DFT results

## amorphous phase of InGaZnO4 (270 K/ps quench), O atom (neighbours Ga at 1.84 Å (which has 4 O), Zn at 1.98 Å (4 O), Zn at 2.15 Å (4 O), In at 2.20 Å (5 O)), sample 2, generated by quenching, no defect introduced, smeared by 1 eV, energy axis anchored to the peak position measured for ZnO
LAK with a full core hole on r²SCAN geometries results
remark: such values missed their lab check; a learned potential made the glass
onset of the O K-edge absorption (where the cross-section reaches 0.25 Mb): 532.12 eV
centroid of the O K-edge absorption (over 528 to 548 eV): 538.74 eV
peak energy of the O K-edge absorption (1st of 3 peaks): 534.0 eV
peak energy of the O K-edge absorption (2nd of 3 peaks): 537.8 eV
peak energy of the O K-edge absorption (3rd of 3 peaks): 543.2 eV